Calculated properties

We ran LDA on Mn4N (#221) (remark: doubtful: the run may have ended in a false, metastable or unconverged electronic or spin state) and found that its magnetic moment is 0.0 μ_B/atom. In the lab, it shows a saturation moment per atom of 0.2 μB. When CoNi3Pd4 (#160) (lattice parameters set to CoNi3Cu4 values) is calculated with PBEsol, the magnetic moment is 0.6 μ_B/atom. We ran MS-B86bl on Pt3Ni (#123) (-0.8% uniaxial strain parallel to [001]) and found that its magnetic moment is 0.5 μ_B/atom. We ran PBEsol on Sc6Ru4FeCo (P4/mmm) and found that its magnetic moment is 0.1 μ_B/atom. We ran BEEF-vdW on WMn2InB4 (#47) and found that its magnetic moment is 0.4 μ_B/atom. When Nb3WFe2 (#123) (magnetic ordering: ferromagnetic) is calculated with PBEsol, the magnetic moment is 0.3 μ_B/atom. We ran r2SCAN on Fe2Co3Ga (Cmmm) and found that its magnetic moment is 1.7 μ_B/atom. When TiCo3B2 (P6/mmm) is calculated with HSE12s (remark: doubtful: the cell isn't fully relaxed), the magnetic moment is 0.8 μ_B/atom. We ran LAK on CrTiSiC3 (P3m1) (on the lattice of WTiSiC3) and found that its magnetic moment is 0.3 μ_B/atom. When In3TiCu2O6 (#12) is calculated with EV93 (remark: doubtful), the magnetic moment is 0.1 μ_B/atom. When VMn2Si (#123) ((001) biaxial strain, ε = +1.5%) is calculated with r2SCAN (remark: doubtful), the magnetic moment is 0.8 μ_B/atom. When PdMnO2 (R-3m) is calculated with r2SCAN, the magnetic moment is 1.0 μ_B/atom.